Calculations on a surface Ru atom (bonded to 6 Al and 4 Ru, and to F of the adsorbate; level with the adsorbate-free surface's top heavy atom; one of 2 alike) beside reacted SiF4 (split into F3Si (on Ru) and F (on Al and Ru)) on bare RuAl(110) (coverage 1.00 per nm²) with r²SCAN ΔSCF on r²SCAN+rVV10 geometries (remark: its lab check passed, but had no case like this; other products may be lower) yield a Ru 3d5/2 binding energy shift relative to the substrate peak of -0.14 eV, an initial-state Ru 3d5/2 chemical shift referenced to the substrate signal of 0.03 eV and a final-state component of the Ru 3d5/2 CLS (referenced to the substrate line) of -0.17 eV.